Compound & Symmetry & Case & Method & non-dissociative N$_2$ adsorption energy with the r2SCAN functional [eV] \\
\hline
Mo3Al2C & P4132 & (110) surface & r²SCAN & -1.02 \\
YCoGa (101) & Pnma, #62 & - & r²SCAN & -1.42 \\
La$_2$Ru$_2$Sn (11-1) & C2/c, #15 & - & r²SCAN & -1.71 \\
TaNi12CuZn2 & I4/mmm & (111) surface & r²SCAN & -0.75 \\
ZrRe$_4$Ge$_2$ (110) & P4$_2$/mnm, #136 & - & r²SCAN & -1.01 \\
LuCoSi & Pnma & (101) surface & r²SCAN & -1.57 \\
Lu$_2$Ru$_2$Sn (11-1) & C2/c, #15 & - & r²SCAN & -1.62 \\